First-principles data

PBEsol predicts that SrTi2HfO6 (Imm2) has a density of electronic states g(E) within roughly 0.2 eV on either side of the Fermi level of 0.414 states/eV per atom, a degree of spin polarisation around EF of 93.34 % and a largest local spin magnetic moment μ_spin of 0.575 μB.

Experimentally, Ni (Fm-3m) has an ordered moment of 0.6 μB (fcc, for Ni, 0 K, neutron diffraction). PBE predicts that Ni (Fm-3m) has a density of electronic states g(E) within roughly 0.2 eV on either side of the Fermi level of 1.613 states/eV per atom, an average vF of 2.903 10⁵ m/s, a degree of spin polarisation around EF of -79.36 % and a largest local spin magnetic moment μ_spin of 0.615 μB.

PBE predicts that HfTi2IrSi4 (Pm) (-1.2% isotropic strain within the (001) plane) has a density of electronic states g(E) within roughly 0.2 eV on either side of the Fermi level of 0.502 states/eV per atom, an E_strain of 2.908 meV/atom and a direction-averaged in-plane stress σip (positive for tension) of -2.439 GPa.

PBEsol gives HfZrN2 (P-6m2) (-2% isotropic strain within the (0001) plane) a density of electronic states g(E) within roughly 0.2 eV on either side of the Fermi level of 0.276 states/eV per atom, an E_strain of 18.43 meV/atom and a direction-averaged in-plane stress σip (positive for tension) of -12.91 GPa.

LAK gives TaNb2TiN4 (R3m) (in the unit cell of TaNb2VN4) a density of electronic states g(E) within roughly 0.2 eV on either side of the Fermi level of 0.423 states/eV per atom.

LDA (VWN) predicts that La2Au4AgPb (R-3m) (in the unit cell of La2Au4AgGa) has a density of electronic states g(E) within roughly 0.2 eV on either side of the Fermi level of 0.464 states/eV per atom.

PBEsol predicts that NiCdInZn (P4mm) (in the unit cell of PtCdInZn) has a density of electronic states g(E) within roughly 0.2 eV on either side of the Fermi level of 0.349 states/eV per atom and an average vF of 7.485 10⁵ m/s.

PW91 gives RuRh (R-3m) a density of electronic states g(E) within roughly 0.2 eV on either side of the Fermi level of 0.999 states/eV per atom and an average vF of 6.257 10⁵ m/s.

r2SCAN predicts that HfW2N3 (I4/mmm) (remark: doubtful) has a density of electronic states g(E) within roughly 0.2 eV on either side of the Fermi level of 0.492 states/eV per atom.

Measurements on unstrained Fe0.5Ni0.5 (alloy, Fm-3m) find an ordered moment of 2.6 μB (for Fe, neutron diffraction and magnetometry). rSCAN gives tetrataenite (FeNi) (-1% isotropic strain within the (001) plane) a density of electronic states g(E) within roughly 0.2 eV on either side of the Fermi level of 0.575 states/eV per atom, an average vF of 5.466 10⁵ m/s, a degree of spin polarisation around EF of -55.03 %, a largest local spin magnetic moment μ_spin of 2.887 μB, an E_strain of 1.993 meV/atom and a direction-averaged in-plane stress σip (positive for tension) of -2.724 GPa.

revPBE gives HfVW (Imma) a density of electronic states g(E) within roughly 0.2 eV on either side of the Fermi level of 1.245 states/eV per atom.

r2SCAN predicts that HfAu (Pm-3m) has a density of electronic states g(E) within roughly 0.2 eV on either side of the Fermi level of 1.145 states/eV per atom and an average vF of 4.158 10⁵ m/s.

optB86b-vdW gives CuSn2ZnO4 (P4mm) (at 2 GPa) a density of electronic states g(E) within roughly 0.2 eV on either side of the Fermi level of 0.223 states/eV per atom.

PBEsol gives CoNiIn (P3m1) a density of electronic states g(E) within roughly 0.2 eV on either side of the Fermi level of 1.025 states/eV per atom, a degree of spin polarisation around EF of -46.70 % and a largest local spin magnetic moment μ_spin of 1.045 μB.

PBE predicts that Ta3Ti2C3Si2 (R3m) has a density of electronic states g(E) within roughly 0.2 eV on either side of the Fermi level of 0.570 states/eV per atom.

PBE predicts that TiWTaC3 (P3m1) (-1.5% isotropic strain within the (0001) plane) has a density of electronic states g(E) within roughly 0.2 eV on either side of the Fermi level of 0.346 states/eV per atom.

LDA (VWN) gives 1T-MoTe2 (P-3m1) a density of electronic states g(E) within roughly 0.2 eV on either side of the Fermi level of 0.388 states/eV per atom and an average vF of 3.299 10⁵ m/s.

SCAN predicts that Ba6PtSnO2 (P4/mmm) has a density of electronic states g(E) within roughly 0.2 eV on either side of the Fermi level of 0.504 states/eV per atom.

PBE gives WMoO5 (Amm2) (+3.6% isotropic strain within the (001) plane) a density of electronic states g(E) within roughly 0.2 eV on either side of the Fermi level of 0.485 states/eV per atom.

rSCAN gives AuCd-type MoPt a density of electronic states g(E) within roughly 0.2 eV on either side of the Fermi level of 0.653 states/eV per atom and an average vF of 4.072 10⁵ m/s.

LDA gives AuAgZn6 (R-3m) a density of electronic states g(E) within roughly 0.2 eV on either side of the Fermi level of 0.230 states/eV per atom.

r2SCAN gives Cd7Sn (P4/mmm) (sheared by +1.5% between the [001] and [100] axes) a density of electronic states g(E) within roughly 0.2 eV on either side of the Fermi level of 0.351 states/eV per atom and a shear stress of -0.233 GPa.

WC gives MnFePtPd (Cmmm) (+2% isotropic strain within the (001) plane) a density of electronic states g(E) within roughly 0.2 eV on either side of the Fermi level of 0.988 states/eV per atom, a degree of spin polarisation around EF of -47.87 % and a largest local spin magnetic moment μ_spin of 3.572 μB.

PBEsol gives GeYInSe4 (I-4m2) (remark: doubtful) a density of electronic states g(E) within roughly 0.2 eV on either side of the Fermi level of 0.225 states/eV per atom.